DFT results

## rhombohedral Cu2NiSn (R3m), pressure: 2.5 GPa
HSE06 results
DOS within ~0.2 eV of EF: 0.315 states/eV per atom

## rhombohedral F6MoPb (R-3)
r2SCAN results
DOS within ~0.2 eV of EF: 0.943 states/eV per atom
spin polarization near EF: 100 %
max. atomic spin moment ms: 1.755 μB

## orthorhombic Au5CuIn2 (Pmm2), (010)-plane biaxial strain: -2%
WC results
remark: doubtful: the k-mesh, or the interpolation on it, may be too coarse
DOS within ~0.2 eV of EF: 0.323 states/eV per atom

## AgZnBi (C2/m), +1.2% biaxial strain in the (010) plane
r2SCAN results
DOS within ~0.2 eV of EF: 0.246 states/eV per atom
strain energy Es: 1.435 meV atom⁻¹
average in-plane stress (tensile positive): 0.832 GPa

## rhombohedral BaIn4IrRh2 (R-3m)
v2-sregTM results
DOS within ~0.2 eV of EF: 0.530 states/eV per atom

## tetragonal Be2Bi4PbSn (I-4)
optPBE-vdW results
DOS within ~0.2 eV of EF: 0.162 states/eV per atom

## rock-salt HgSe (Fm-3m), pressure: 3 GPa
PBEsol results
DOS within ~0.2 eV of EF: 0.477 states/eV per atom
average band velocity magnitude at EF: 7.187 10⁵ m/s

## hexagonal Ge2Mg4PdPt (P-6m2)
r2SCAN results
DOS within ~0.2 eV of EF: 0.220 states/eV per atom

## tetragonal FeIrSc4 (P4/mmm)
LDA results
DOS within ~0.2 eV of EF: 0.710 states/eV per atom

## ScSnH5 (Immm)
r2SCAN results
DOS within ~0.2 eV of EF: 0.116 states/eV per atom

## tetragonal Ag4Co3Cu (P4/mmm)
mBEEF results
DOS within ~0.2 eV of EF: 0.382 states/eV per atom
spin polarization near EF: -39.61 %
max. atomic spin moment ms: 2.017 μB

## AgInGa5 (P4/mmm), +1.2% biaxial strain in the (110) plane
r2SCAN results
DOS within ~0.2 eV of EF: 0.352 states/eV per atom
average in-plane stress (tensile positive): -0.309 GPa

## orthorhombic Ta3Ti2V3 (Immm), at the lattice parameters of Ti2Ta3Nb3
LDA results
DOS within ~0.2 eV of EF: 1.723 states/eV per atom

## cubic Sc3Sn (Pm-3m)
PBEsol results
DOS within ~0.2 eV of EF: 1.986 states/eV per atom
average band velocity magnitude at EF: 1.780 10⁵ m/s
isotropic shear modulus μ (Hill approximation): 33.16 GPa
polycrystalline Young's modulus (Hill): 85.94 GPa
C11: 99.71 GPa
C12: 55.39 GPa

## monoclinic CaO2Ta (C2/m)
r2SCAN results
DOS within ~0.2 eV of EF: 0.235 states/eV per atom
average band velocity magnitude at EF: 6.683 10⁵ m/s

## monoclinic S4WZr (P2/m)
r2SCAN+D3(BJ) results
DOS within ~0.2 eV of EF: 0.545 states/eV per atom
isotropic shear modulus μ (Hill approximation): 33.47 GPa
polycrystalline Young's modulus (Hill): 80.75 GPa
Voigt-Reuss-Hill Poisson ratio ν_VRH: 0.206

## tetragonal AlIn2Sb3 (I4/mmm), uniaxially strained by +3% along [110]
HSE06 results
DOS within ~0.2 eV of EF: 0.519 states/eV per atom

## Ca4Ni4Al (C2/m)
HISS results
remark: doubtful
DOS within ~0.2 eV of EF: 0.356 states/eV per atom

## Mn2C (P63/mmc), on the lattice of Mn2N
r2SCAN results
DOS within ~0.2 eV of EF: 0.481 states/eV per atom
isotropic shear modulus μ (Hill approximation): 234.9 GPa
polycrystalline Young's modulus (Hill): 578.5 GPa
C11: 622.4 GPa
C12: 190.7 GPa
C13: 195.0 GPa

## trigonal MoNbS6Ti (P3m1)
rVV10 results
remark: doubtful: the average over energy may be far from the value at the Fermi level itself, and can even change the other way
DOS within ~0.2 eV of EF: 0.508 states/eV per atom

## tetragonal Si4TaZr5 (P4/m), (001)-plane biaxial strain: -1.2%
r2SCAN results
DOS within ~0.2 eV of EF: 0.583 states/eV per atom
strain energy Es: 5.057 meV atom⁻¹
average in-plane stress (tensile positive): -3.834 GPa

## orthorhombic Co6TaTi (Pmm2)
PBEsol results
DOS within ~0.2 eV of EF: 1.149 states/eV per atom
spin polarization near EF: -46.71 %
isotropic shear modulus μ (Hill approximation): 94.79 GPa
polycrystalline Young's modulus (Hill): 250.4 GPa
max. atomic spin moment ms: 0.981 μB
Voigt-Reuss-Hill Poisson ratio ν_VRH: 0.321

## tetragonal CuFeGa2 (P4/mmm), uniaxially strained by +2.4% along [001]
LDA results
remark: doubtful: it relaxed to a cell whose proportions differ from the given one's by over 8%
DOS within ~0.2 eV of EF: 0.637 states/eV per atom
average band velocity magnitude at EF: 3.763 10⁵ m/s
spin polarization near EF: 2.68 %
max. atomic spin moment ms: 0.706 μB
E_MAE (easy axis > 0): 0.014 meV atom⁻¹
Ku: 0.186 MJ/m³

## NiAs-type IrSn (P6_3/mmc), (11-20)-plane biaxial strain: +1.5%
r2SCAN results
DOS within ~0.2 eV of EF: 0.370 states/eV per atom
average band velocity magnitude at EF: 8.247 10⁵ m/s
strain energy Es: 6.426 meV atom⁻¹
average in-plane stress (tensile positive): 3.329 GPa

## tetragonal O4SbSn (I-4m2)
PBEsol results
DOS within ~0.2 eV of EF: 0.198 states/eV per atom

## cubic BaO3Ta (Pm-3m), at the lattice parameters of BaPuO3
PBEsol+SOC results
DOS within ~0.2 eV of EF: 0.304 states/eV per atom

## rhombohedral IrS2 (R-3m)
rev-vdW-DF2 results
remark: doubtful: the average over energy may be far from the value at the Fermi level itself, and can even change the other way
DOS within ~0.2 eV of EF: 0.926 states/eV per atom

## rhombohedral CGeSn6 (R3m), pressure: 2 GPa
MS0 results
DOS within ~0.2 eV of EF: 0.292 states/eV per atom

## hexagonal Co7Pt (P-6m2)
PBEsol results
DOS within ~0.2 eV of EF: 0.831 states/eV per atom
spin polarization near EF: -59.20 %
max. atomic spin moment ms: 1.718 μB

## orthorhombic Ag3Sn5 (Pmmm)
LDA results
remark: doubtful
DOS within ~0.2 eV of EF: 0.339 states/eV per atom

## cubic Ac2NaOsSe6 (Fm-3m)
PBEsol+SOC results
DOS within ~0.2 eV of EF: 0.888 states/eV per atom

## Cr3Fe (P63/mmc)
vdW-DF-cx results
DOS within ~0.2 eV of EF: 1.935 states/eV per atom